{"compound": "NiSi2", "space_group": "Fm-3m", "system": "vacancy-assisted beryllium migration, on Si's site, paired with a vacancy of Si", "method": "optB86b-vdW on r2SCAN geometries", "remark": "not checked against measurements; an upper bound; activation energies built on it missed their lab check", "barrier to long-range 3D migration [eV]": 1.33, "highest saddle-point energy for solute jumps, relative to the most stable solute–vacancy pair [eV]": 1.25}
{"compound": "VN", "space_group": "P-6m2", "system": "Ag migration by the interstitial mechanism", "method": "optB86b-vdW on r2SCAN geometries", "remark": "not checked against measurements; a lower path may be missing", "barrier to long-range 3D migration [eV]": 1.38, "solution energy at the highest saddle point, relative to bulk Ag [eV]": 16.26, "diffusion barrier between interstitial sites, excluding paths that rest on a host atom's site [eV]": 1.32}